Computed values

Compound & Symmetry & System & Functional & Remark & Result & measured \\
\hline
Ru5InAl4 & P4/mmm & - & LDA & - & DOS near EF (about ±0.2 eV) 0.863 states/eV per atom & - \\
NbWPtCu & Pmm2 & at 8 GPa & PBEsol & - & DOS near EF (about ±0.2 eV) 0.677 states/eV per atom; average Fermi velocity 3.937 10⁵ m/s & - \\
TaMoAsP & Imm2, #44 & - & PBEsol & - & DOS near EF (about ±0.2 eV) 0.381 states/eV per atom; average Fermi velocity 4.846 10⁵ m/s & - \\
V2SiGe & Pmmm, #47 & - & PBEsol & - & DOS near EF (about ±0.2 eV) 0.709 states/eV per atom; average Fermi velocity 4.092 10⁵ m/s & - \\
V3Ni & Pm-3n & +1.2% biaxial strain in the (001) plane & PBEsol & - & DOS near EF (about ±0.2 eV) 1.527 states/eV per atom; energy relative to the unstrained structure 4.708 meV atom⁻¹; mean in-plane normal stress in the tension-positive convention 5.110 GPa & - \\
CrS & P63/mmc & - & MVS & not the ground state & DOS near EF (about ±0.2 eV) 0.525 states/eV per atom; average Fermi velocity 4.266 10⁵ m/s; spin polarisation in the vicinity of the Fermi level 31.07 %; largest single-site spin moment (m_max) 3.211 μ_B & CrS (monoclinic, C2/c): ordered moment 3.4 μB (for Cr, neutron diffraction) \\
AgCu2Al5 & Cm & - & PBEsol & - & DOS near EF (about ±0.2 eV) 0.289 states/eV per atom & - \\
Pt5InGe & P4/mmm, #123 & +0.75% biaxial strain parallel to (001) & PBEsol & - & DOS near EF (about ±0.2 eV) 0.513 states/eV per atom; energy relative to the unstrained structure 1.560 meV atom⁻¹; mean in-plane normal stress in the tension-positive convention 2.027 GPa & - \\
HfZr3Ni2Ge2Si2 & Cm, #8 & -4.5% equibiaxial strain in (010), other strain components zero & PBEsol & - & DOS near EF (about ±0.2 eV) 0.502 states/eV per atom; energy relative to the unstrained structure 84.49 meV atom⁻¹; mean in-plane normal stress in the tension-positive convention -20.96 GPa & - \\
MoPt2 & Immm, #71 & -1% biaxial strain parallel to (010) & r2SCAN & - & DOS near EF (about ±0.2 eV) 0.587 states/eV per atom; average Fermi velocity 5.642 10⁵ m/s; energy relative to the unstrained structure 4.081 meV atom⁻¹; mean in-plane normal stress in the tension-positive convention -4.525 GPa & - \\
VCuAl & P4/nmm, #129 & -1.5% biaxial strain parallel to (100) & WC & - & DOS near EF (about ±0.2 eV) 0.566 states/eV per atom & - \\
LiCu3 & Pm-3m, #221 & - & PBEsol & doubtful: the k-mesh, or the interpolation on it, may be too coarse & DOS near EF (about ±0.2 eV) 0.342 states/eV per atom; average Fermi velocity 7.428 10⁵ m/s & - \\
TiCu2Al & P63/mmc & - & LDA & - & DOS near EF (about ±0.2 eV) 0.448 states/eV per atom & - \\
GaSnBi & I4mm & +1% biaxial strain in the (100) plane, other dimensions held & optB88-vdW & - & DOS near EF (about ±0.2 eV) 0.528 states/eV per atom; average Fermi velocity 10.44 10⁵ m/s & - \\
Mg3LuTe4 & Cmmm, #65 & - & r2SCAN & - & DOS near EF (about ±0.2 eV) 0.357 states/eV per atom & - \\
TaMo2 & Fd-3m, #227 & - & rev-vdW-DF2+SOC & - & DOS near EF (about ±0.2 eV) 1.086 states/eV per atom & - \\
Hf2Zr6ON & Fm-3m & +1% uniaxial strain along [110], other dimensions held & AM05 & - & DOS near EF (about ±0.2 eV) 0.802 states/eV per atom & - \\
AlWTiHf2N5 & Imm2, #44 & uniaxial [010] strain of +2%, laterally clamped & PBEsol & - & DOS near EF (about ±0.2 eV) 0.389 states/eV per atom; energy relative to the unstrained structure 7.341 meV atom⁻¹; axial stress under uniaxial loading (tensile positive) 11.15 GPa & - \\
AuAg2SnBi & P3m1, #156 & - & r2SCAN & - & DOS near EF (about ±0.2 eV) 0.412 states/eV per atom & - \\
Hf3S5Te & P3m1, #156 & shear strain of +1.5% between the [11-20] and [0001] directions & OFR2 & - & DOS near EF (about ±0.2 eV) 0.202 states/eV per atom & - \\
Zr3S4Te2 & P3m1, #156 & at a pressure of 4.5 GPa & HSE06+D3(BJ) & - & DOS near EF (about ±0.2 eV) 0.150 states/eV per atom & - \\
Mo4GaC2P & P-6m2, #187 & - & SCAN+rVV10 & - & DOS near EF (about ±0.2 eV) 0.547 states/eV per atom & - \\
AuSn2Bi & P2_1/m, #11 & - & OFR2 & - & DOS near EF (about ±0.2 eV) 0.493 states/eV per atom & - \\
Ba2MoWO6 & Fm-3m, #225 & - & WC & - & DOS near EF (about ±0.2 eV) 0.329 states/eV per atom; spin polarisation in the vicinity of the Fermi level 10.51 %; largest single-site spin moment (m_max) 0.860 μ_B & - \\
FeCo2Pt4Ni & P2/m, #10 & +1% equibiaxial strain in (100), other strain components zero & N12 & - & DOS near EF (about ±0.2 eV) 1.191 states/eV per atom; spin polarisation in the vicinity of the Fermi level -62.05 %; largest single-site spin moment (m_max) 2.803 μ_B & - \\
GeC & P3m1, #156 & -1% biaxial strain parallel to (0001) & r2SCAN+rVV10 & - & DOS near EF (about ±0.2 eV) 0.178 states/eV per atom; energy relative to the unstrained structure 2.839 meV atom⁻¹; mean in-plane normal stress in the tension-positive convention -3.381 GPa & - \\
InGaNSb & P3m1 & - & vdW-DF3-opt1 & doubtful: the k-mesh, or the interpolation on it, may be too coarse & DOS near EF (about ±0.2 eV) 0.291 states/eV per atom & - \\
YAg2Si2 & I4/mmm, #139 & - & HSE06 & - & DOS near EF (about ±0.2 eV) 0.164 states/eV per atom & - \\
RuPd3 & Pm-3m & - & LDA & - & DOS near EF (about ±0.2 eV) 1.589 states/eV per atom & - \\
TiSnPtSe6 & R3, #146 & at a pressure of 1 GPa & rev-vdW-DF2 & - & DOS near EF (about ±0.2 eV) 0.438 states/eV per atom & - \\
CoIrPt2Cu2 & C2/m, #12 & - & LDA & - & DOS near EF (about ±0.2 eV) 1.101 states/eV per atom; spin polarisation in the vicinity of the Fermi level -43.07 %; largest single-site spin moment (m_max) 1.780 μ_B & - \\
CoRhAs2 & P-3m1, #164 & - & PBEsol & - & DOS near EF (about ±0.2 eV) 0.621 states/eV per atom; average Fermi velocity 5.139 10⁵ m/s; modulus of rigidity (Hill average) 71.91 GPa; Hill-averaged Young's modulus 190.8 GPa; total energy with respect to the P21/m structure 59.10 meV atom⁻¹; isotropic Poisson ratio (VRH) 0.327 & - \\